Compound  Space group  Theory  Result
Co2TeO3F2  Pnma, no. 62  r²SCAN+U  hole mass (along b) 3.9 m_e; hole mass (along a) 9.7 m_e; hole mass (along c) 12 m_e
Co5NiTe8  F-43m, no. 216  r2SCAN  nearest neighbours (Ni–Te) 2.47 Å; nearest neighbours (Co–Te) 2.48 Å